With r2SCAN meta-GGA, we obtain for Mg2Zn3Ga2 (C2/m) a cell volume per atom of 17.4 Å3/atom.

Calculations on Ti2Ta4C3S3 (C2/c) with r2SCAN meta-GGA yield a cell volume per atom of 13.3 Å3/atom.

Calculations on Cs2NaIF6 (P-1) with r2SCAN meta-GGA yield a cell volume per atom of 20.4 Å3/atom.

With r2SCAN+rVV10, we obtain for CsSmGeS4 (P2_12_12_1) a cell volume per atom of 27.7 Å3/atom.